DFT results

With ωB97M-V//ωB97X-D3(BJ), we obtain for gaseous ReF2 (name: rhenium difluoride) a Re 5d share of the orbital emptied by vertical ionization of 69 %, a F 2p share of the orbital emptied by vertical ionization of 29 % and a root-mean-square radius of the orbital emptied by vertical ionization of 1.4 Å.

With ωB97M-V//ωB97X-D3(BJ), we obtain for gaseous ReO2(OH) (name: hydroxodioxorhenium) a Re 5d share of the orbital emptied by vertical ionization of 62 %, a Re 6s share of the orbital emptied by vertical ionization of 29 %, a O 2p share of the orbital emptied by vertical ionization of 8 % and a root-mean-square radius of the orbital emptied by vertical ionization of 1.4 Å.